Computed values

Q: What does PBE0 give for ordered Ba0.75Ca0.25TiO3 in Im-3m, no. 229 (remark: doubtful: it includes the strain energy of another functional's geometry)?
A: The enthalpy of mixing ΔH_mix from the Pm-3m end members BaTiO3 and CaTiO3 is 9.375 meV/atom.